Calculated properties

Formula	Space group	Method	Remark	Result
K3Na3CaI8 (potassium sodium calcium iodide)	R-3m	r2SCAN+rVV10	-	average Bader volume of K 22.5 Å³; average Bader volume of Na 10.4 Å³; average Bader volume of Ca 14.8 Å³; average Bader volume of I 57.7 Å³
Ca3Th2ZrP6	C2/m	r2SCAN + SOC	-	band gap E_g including spin-orbit coupling (r2SCAN) 0.26 eV
CsKAu4P2 (cesium potassium gold phosphide)	I-4m2	r2SCAN+rVV10	-	K NQCC (absolute value) 2.12 MHz; frequency of the uppermost K NQR line 1.06 MHz
Ca2FeIrO6 (calcium iron iridium oxide)	P21/c	r2SCAN+U	Some of its fitted couplings may be false, so none of these values can be relied on	Curie–Weiss θ -88 K